{"compound": "amorphous-phase InGaZnO4", "system": "O atom (neighbours Zn at 1.95 Å (which has 4 O), Ga at 1.96 Å (5 O), Zn at 2.05 Å (5 O), In at 2.13 Å (5 O); 2.54 Å from the defect) at interstitial H (charge -1; as H on metal; nearest metals Zn at 1.7 Å, In at 1.8 Å, Ga at 2.9 Å, Zn at 3.0 Å and In at 3.2 Å)", "method": "DFT-r2SCAN", "remark": "such values missed their lab check; a learned potential made the glass; usually not the lowest form at this charge; includes a lasting rearrangement of the glass", "quadrupole coupling C_Q of ¹⁷O [MHz]": 2.00, "field-gradient asymmetry η": 0.47}
{"compound": "amorphous In-Ga-Zn oxide (In:Ga:Zn = 2:2:1)", "system": "O atom (bonded to 2 In, 1 Ga and 1 Zn at 1.90 to 2.25 Å), defect-free, quenched sample 1", "method": "r²SCAN with semicore states", "remark": "such values missed their lab check; a learned potential made the glass", "quadrupole coupling C_Q of ¹⁷O [MHz]": -2.52}
{"compound": "amorphous phase of In-Ga-Zn-O with 1:3:2 cation stoichiometry", "system": "O atom (bonded to 1 In, 1 Ga and 1 Zn at 1.85 to 2.09 Å), quenched, defect-free, sample ID 2", "method": "HSE06 on r²SCAN geometries", "remark": "such values missed their lab check; a learned potential made the glass", "quadrupole coupling C_Q of ¹⁷O [MHz]": 4.58}